Computed values

Compound  Symmetry  System  Theory  Remark  Electron effective mass [m_0]
monoclinic CdHgZn2S4  Cm  (010)-plane biaxial strain: -2.4%  DFT (PBE)  -  0.12
orthorhombic Sc2AlN3  Immm  -  DFT-LDA  doubtful  0.28
orthorhombic HZO  Cmmm  (001)-plane biaxial strain: +1.5%  DFT (PBEsol)  doubtful  0.85
orthorhombic perovskite scandium aluminate  -  ε = +3% along [001], all other strain components zero  DFT (PBEsol)  doubtful: the differences between the cells may be largely numerical noise or rounding  2.67